- ordered Cd0.5Hg0.5Se (space group P-4m2, tetragonal): DFT-PBEsol density 6.827 g/cm³, mean distance to the nearest neighbour 2.645 Å, lattice constant a 4.333 Å, lattice constant c 6.102 Å, mean distance from the Se site to its 4 nearest neighbours 2.650 Å